Calculated properties

LDA run on discandium carbide in P-3m1, trigonal, (0001) biaxial strain, ε = -1.5% finished: electronic density of states near the Fermi level (within about 0.2 eV) = 0.874 states/eV per atom, mean magnitude of the group velocity on the Fermi surface = 2.174 10⁵ m/s, mean biaxial stress (tension positive) = -4.102 GPa
PBEsol run on LaFeSi in P4/nmm, +3% biaxial strain in the (100) plane, other dimensions held finished: electronic density of states near the Fermi level (within about 0.2 eV) = 0.928 states/eV per atom, ΔE vs. the undeformed cell = 15.84 meV atom⁻¹, mean biaxial stress (tension positive) = 4.052 GPa